Computed values

Compound  System  Theory  Remark  Reaction energy to the adsorbed products, relative to the separated reactants [eV]  ΔE, separated reactants → separated products [eV]  Product desorption energy [eV]
methylated amorphous SiO2 with 2.8 Si-CH3/nm² and 1.4 OH/nm² (model of SiOCH)  reaction OH* + AcOH → OAc* + H2O (AcOH = acetic acid), 1.45 nm² surface unit cell  rev-vdW-DF2//r2SCAN+rVV10  not checked against measurements; one patch of a glass that a learned potential made; the slab may have a lower form  -0.27  0.09  0.36